Crystal	Symmetry	Functional	States at Fermi level with spin-orbit coupling [per eV per atom]
Th2Ge	I4/mcm	DFT (r2SCAN)	0.62
In3PtY4	P4/mmm, No. 123	DFT (r2SCAN)	0.52
Ba4Pa3VO12	Im-3m	DFT (r2SCAN)	0.65
GaTa2Hf	Cmcm, No. 63	DFT (r2SCAN)	0.86
Au5Ag	P4/mmm, No. 123	DFT (r2SCAN)	0.28
Sc8CAs3Te4	R-3m, No. 166	DFT (r2SCAN)	0.45
Mo6NbTa5	Immm, No. 71	DFT (r2SCAN)	0.57
MoTa	Cmmm, No. 65	DFT (r2SCAN)	0.72